Computed values

formula, space group, system, method, remark, result
the reaction Ta(CH3)2NCl2* + H* → Ta(CH3)NCl2* + CH4* on N-terminated ε-TaN(10-11), -, -, r2SCAN+rVV10//rev-vdW-DF2, this method puts whole depositions too far uphill, reaction energy for separately adsorbed reactants and products -0.14 eV
HfZrO4, "Pc, no. 7", "H–F defect pair (H_i–F_O), polar orthorhombic phase, Hf and Zr in alternate (001) planes, charge -1, spin 1/2, on the O site with 1 Hf and 2 Zr at a mean 2.11 Å, about C1 symmetry, nucleus: Zr with 1 H at 2.04 Å, 6 O at 2.06 to 2.55 Å and 1 F at 2.50 Å, 3.51 Å from the atom with the most spin", HSE06, "hardly checked against measurements for such a metal; this charge is never the stable one; much of the isotropic part may be the PAW potential's error; the isotropic part is numerically unsure by about 3 MHz; the orbital term is left out, and may be large; the isotropic part lacks core polarization", a_iso(⁹¹Zr) 16.6 MHz
the gas-phase abstraction Si(CH3)3(N(CH3)2) + CH3 → Si(CH3)3(N(CH2)(CH3)) + CH4, -, -, ωB97M-V//ωB97X-D3(BJ), -, Eckart-barrier tunneling enhancement factor at the highest saddle point at 100 °C 4.5; Eckart-barrier tunneling enhancement factor at the highest saddle point at 200 °C 2.5; Eckart-barrier tunneling enhancement factor at the highest saddle point at 300 °C 1.8; Eckart-barrier tunneling enhancement factor at the highest saddle point at 400 °C 1.6
bare (110) face of NiAl, -, "Al atom (bonded to 3 Cl, and to Ni of the surface) of intact adsorbed AlCl3, θ = 1.08 nm⁻²", r2SCAN ΔSCF on r2SCAN+rVV10 geometries, "its lab check passed, but had no case like this; its calibration, in a metal, may not carry over", Fermi-referenced Al 2p3/2 XPS binding energy calibrated to a single measured peak 73.94 eV
anatase TiO2, -, "Ti-site Fe (FeTi), charge +1, spin 3/2, about D2d symmetry, nucleus: O with 1 Fe at 1.86 Å and 2 Ti at 2.01 to 2.02 Å, 1.86 Å from the atom with the most spin, mean of 4 alike", PBEsol on HSE06 geometries, "a lower, rearranged state exists", "a_iso(¹⁷O) -3.19 MHz; axial component of the ¹⁷O hyperfine tensor, (A∥ − A_iso)/2 4.01 MHz; ¹⁷O quadrupole coupling constant -5.04 MHz; site spin magnetisation (Voronoi-cell integration) 0.090 electrons"
"dehydrated surface of amorphous SiO2 bearing strained, exposed Si centers and 1.4 free OH groups per square nanometer", -, "reaction Ru(tmm)(CO)3 → Ru(tmm)(CO)2* + CO (Ru(tmm)(CO)3 = tricarbonyl(trimethylenemethane)ruthenium) at a full inhibitor layer of aniline (bound by aniline → C6H6N* + H*; 1.4 per nm²), 1.45 nm² slab cell, gas phase at 10 Pa", transition-state theory on HSE06-D3(BJ)//r2SCAN+rVV10, not checked against measurements; an unconfirmed saddle; one patch of a glass that a learned potential made; the slab has a lower form; with estimated vibrations, log10(k/s⁻¹) from the adsorbed state at 250 °C -5.3
copper solute at the Σ9 (114)[1-10] coincidence-site-lattice symmetric tilt boundary in bcc molybdenum, -, "on a Mo site at a distance of 1.3 Å from the grain boundary plane, 1 solute atom per 0.84 nm² of boundary", r2SCAN, this method missed its lab check, energy of the segregated solute minus that of the solute on a substitutional site in bulk Mo -0.61 eV
Al(C2H5)F_ads → Al(C2H5)_ads + F_ads on aluminum-terminated Al3Ta(110), -, -, harmonic transition-state theory on optB88-vdW//rev-vdW-DF2, the same calculation in rev-vdW-DF2 missed its lab check on barriers, lg(k_fwd/s⁻¹) at 200 °C 6.4; lg(k_fwd/s⁻¹) at 300 °C 7.7; lg(k_fwd/s⁻¹) at 400 °C 8.7
NiAs-type ScTe, P63/mmc, r2SCAN structure, r2SCAN with spin–orbit coupling + Boltzmann transport with a constant relaxation time, "the same calculation in r2SCAN missed its lab check on Hall coefficients for a constant mean free path; without dispersion, so weakly bound layers or chains may lie too far apart; so anisotropic that a polycrystal's value can lie far from the mean", "ordinary Hall coefficient R0 at 295 K in a weak field parallel to a (negative for electron-like carriers) -1.53 ×10⁻¹⁰ m³/C; weak-field ordinary Hall constant at 295 K for a c-axis field (positive if hole-like) 8.91 ×10⁻¹⁰ m³/C; ordinary RH at 295 K (low-field limit, directional average, negative if electron-like) 1.95 ×10⁻¹⁰ m³/C"
gas-phase reaction SbMe3 + HF → SbMe2F + CH4, -, -, ωB97M-V//PBE0-D3(BJ), not checked against measurements; the barrier from the reactants' complex may be much higher, "ΔH‡ (298 K), one step, relative to separated reactants 123.3 kJ/mol; one-step Gibbs free energy barrier at 298 K and 1 bar relative to the separated reactants 163 kJ/mol; one-step Gibbs free energy barrier at 500 K and 1 bar relative to the separated reactants 191 kJ/mol; one-step Gibbs free energy barrier at 700 K and 1 bar relative to the separated reactants 218 kJ/mol"
"HfO2, tetragonal, S.G. P42/nmc, cation sites 3.12% Sc and 3.12% Ta", -, "zero stress, one Hf30ScTaO64 special quasirandom structure (SQS)", LDA, the same calculation in r2SCAN+rVV10 missed its lab check, "energy difference from the polar Pca2_1 phase, E − E(Pca2_1) 67.4 meV per formula unit"
[B(C2O4)(OH)(H2O)](aq), -, "tetrahedral, singlet, ligand bound by 2 carboxyl O; ligand, in any protonation state: oxalate", ωB97M-V/SMD//B3LYP-D4 with no outer waters, -, "min. WBI, B–O(ligand carboxyl) 0.68; highest B–O(carboxyl) Wiberg bond order 0.69; B-OH bond order (Wiberg) 0.96; B–O(H2O) WBI 0.58"
perovskite-type SrHfO3 with 2 Sc on the Hf sublattice and 1 vacancy on the O sublattice per 8 formula units, -, "Pm-symmetry configuration, lowest in energy of those found, stress σ = 0, pseudocubic directions with c ≥ b ≥ a", LDA, the same calculation in PBEsol on the r2SCAN+rVV10 structure missed its lab check, a-axis high-frequency permittivity ε∞ 4.38; optical dielectric constant along the b axis 4.41; clamped-ion dielectric constant in the c direction 4.43
AuCu3-type LaSn3, -, relaxed using the r2SCAN functional, LAK, -, areal ballistic conductance for transport normal to the (001) plane 0.809 ×10¹⁵ S/m²; areal ballistic conductance for transport normal to the (110) plane 0.786 ×10¹⁵ S/m²; areal ballistic conductance for transport normal to the (111) plane 0.781 ×10¹⁵ S/m²
"N2(ads) on Si-terminated MoSi2(112), tetragonal phase", -, -, detailed balance with unit sticking on optB88-vdW//rev-vdW-DF2, the same calculation in rev-vdW-DF2 missed its lab check on binding energies, log10 of the rate constant for desorption in s⁻¹ at 200 °C 11.7; log10 of the rate constant for desorption in s⁻¹ at 300 °C 11.9; log10 of the rate constant for desorption in s⁻¹ at 400 °C 11.9
fluorinated (111) facet of bixbyite In2O3 carrying 3.4 F per square nanometre, -, "ligand transfer F* + Si(CH3)4 → CH3* + SiF(CH3)3, which hands CH3 to a top In atom (originally bonded to 3 O and 3 F), lateral cell area of 1.78 nm²", ωB97M-V//r2SCAN+rVV10, not checked against measurements, "reactant adsorption energy before reaction (negative means binding) -0.40 eV; reaction energy from the separated reactants to the separated products 0.34 eV; energy change from the separated reactants to the products as adsorbed, desorption not included -0.37 eV; desorption energy (E_des) of the gas-phase product 0.72 eV"
neutral Mg atom interacting with a neutral Ca atom in vacuum, -, "lowest electronic state found, unrestricted calculation", scalar-relativistic LDA, unlike r2SCAN's, net number of unpaired electrons at 0.125 Å 0.00; net number of unpaired electrons at 0.15 Å 0.00; net number of unpaired electrons at 0.8 Å 2; net number of unpaired electrons at 0.9 Å 2; net number of unpaired electrons at 1 Å 2; net number of unpaired electrons at 2.2 Å 2
zinc blende AlN co-doped with 25% Ca and 25% Zr on the cation sites, -, "zero stress, one Al24Ca12Zr12N48 special quasirandom structure (SQS)", r2SCAN, not checked against measurements, cell parameter a 4.739 Å
B2H6 on the clean Ti-terminated TiN(111) surface, -, "coverage 1.08 per nm², reacted: split into 2 × BH2 (on Ti) and 2 × H (on Ti), 4 B-H bonds opened", RPBE, may include a change of the slab's magnetic state; the slab's magnetism is unchecked, shortest bond length between an B atom of the adsorbate and an Ti atom of the surface 2.11 Å
an isolated pair of neutral Os and Au atoms, -, "lowest electronic state found, relative to the separate atoms", scalar-relativistic MP2, "not checked against measurements; lacks spin-orbit coupling, which matters here", V(r = 2.2 Å) -1.216 eV; V(r = 2.4 Å) -1.913 eV
reaction NiCp2(g) + 3 SiH2Cl2(g) → NiSi(s) + 2 SiCl2(g) + 5 C2H2(g) + 2 H2(g) + 2 HCl(g), -, -, ωB97M-V with measured sublimation enthalpies and rev-vdW-DF2's formation energy of the solid, this method missed its lab check, reaction enthalpy ΔH at T = 298 K 12.09 eV
Co(0001) (clean surface), -, "3-hexyne adsorbed, lateral cell area: 0.84 nm²", r2SCAN+rVV10, -, "shortest adsorbate–surface C–Co distance (C of the adsorbate, Co of the surface) 2.03 Å; Δd/d0 of the molecule's most elongated C-C bond upon adsorption 15 %; q_Bader of the adsorbed molecule -0.76 e"
CH2CHCCH* → CH2CHCC* + H* on Al/Ir-terminated IrAl(110), -, -, harmonic transition-state theory on RPBE//rev-vdW-DF2, -, "lg(k_fwd/s⁻¹) at 200 °C 1.1; lg(k_fwd/s⁻¹) at 300 °C 3.5; lg(k_fwd/s⁻¹) at 400 °C 5.2; 300 °C reverse rate constant per site at unit coverages, log10(k/s⁻¹) 7.0; common logarithm of the reaction probability per molecule striking the surface from the gas at 300 °C -0.8"
few-layer MoS2 (N = 3) in the AbA CaC AbA configuration, -, "stacking listed bottom to top, anions in uppercase, symmetric dual-gate doping, electronic temperature 300 K, fixed atomic positions", rev-vdW-DF2 with spin-orbit coupling, not checked against measurements; rough if the carriers fill a light pocket, height of the Fermi level above the top of the valence band at 3×10¹³ holes per square centimeter -83 meV; height of the Fermi level above the top of the valence band at 1×10¹³ holes per square centimeter -17 meV; height of the Fermi level above the top of the valence band at 0.3×10¹³ holes per square centimeter 25 meV; Fermi level relative to the conduction band minimum at an electron density of 0.3×10¹³ cm⁻² -58 meV; Fermi level relative to the conduction band minimum at an electron density of 1×10¹³ cm⁻² -24 meV; Fermi level relative to the conduction band minimum at an electron density of 3×10¹³ cm⁻² 11 meV
neutral Co atom interacting with a neutral Cs atom in vacuum, -, "lowest electronic state found, unrestricted calculation", scalar-relativistic r2SCAN, -, net number of unpaired electrons at 1.5 Å 0.00; net number of unpaired electrons at 1.6 Å 0.00; net number of unpaired electrons at 1.8 Å 2; net number of unpaired electrons at 2 Å 2; net number of unpaired electrons at 2.2 Å 2; net number of unpaired electrons at 2.4 Å 2
O-vacancy defect near the interface of an amorphous SiO2 film on amorphous InGaZnO4 (model #2), -, "6.6 Å into the amorphous InGaZnO4 from interface 1, total charge +2, reaction: H in the O vacancy + H on a nearby anion → the vacancy + H2", r2SCAN, one path at one site in one model; the end is hardly a minimum; not checked against measurements, reverse barrier 0.01 eV
Si, "Fd-3m, no. 227", "ordered Mg-for-Si substitution (1 per 16 Si sites), cell formula Si15Mg, SG F-43m, charge 0, tensile axis [111], other σij = 0", r2SCAN, -, transverse strain ε_[1-10] under an applied tensile strain of 15% -3.0 %; transverse strain ε_[1-10] under an applied tensile strain of 17.5% -3.3 %; transverse strain ε_[1-10] under an applied tensile strain of 20% -3.4 %
HfO2, "Pca2_1, no. 29", "O-site C (CO), charge +1, spin 1/2, on the O site with 4 Hf at a mean 2.18 Å, about C1 symmetry, nucleus: O with 3 Hf at 2.04 to 2.22 Å, 2.56 Å from the atom with the most spin", r2SCAN on HSE06 geometries, the electron may be partly the host's own, ¹⁷O quadrupole coupling constant 1.78 MHz; site spin magnetisation (Voronoi-cell integration) 0.044 electrons
anatase TiO2 with 5 Hf for Ti in 8 formula units, -, "one quasi-random cell, stress-free", LDA, the same calculation in r2SCAN+rVV10 missed its lab check; these methods wrongly put other TiO2 phases below rutile, energy relative to rutile -30.4 meV per formula unit
gaseous GeH3(NiPr2)⁺, -, "doublet, cation of: (diisopropylamino)germane", ωB97X-D3(BJ), -, germanium–hydrogen distance (centre to ligand) 1.522 Å; d(Ge–N) 1.945 Å; min ∠H-Ge-H 114 degrees; maximum H-Ge-H angle 115 degrees; smallest H–Ge–N bond angle 103 degrees; largest ∠H–Ge–N 105 degrees
rhombohedral perovskite LaAlO3, -, Al-site As (AsAl), HSE06, -, "closest arsenic–oxygen distance, charge state +2 1.82 Å; arsenic displacement from the lattice site in the +2 charge state 0.00 Å; closest arsenic–oxygen distance, charge state 0 2.04 Å; arsenic displacement from the lattice site in the 0 charge state 0.00 Å"
gaseous WF5(OiPr), -, name: pentafluoro(isopropoxo)tungsten, ωB97X-D3(BJ), -, length of the shortest bond between central W and ligand F 1.847 Å; longest centre–ligand distance r_max(W–F) 1.857 Å; d(W–O) 1.803 Å; min ∠F-W-F 86 degrees; maximum F-W-F angle 178 degrees; smallest F–W–O bond angle 88 degrees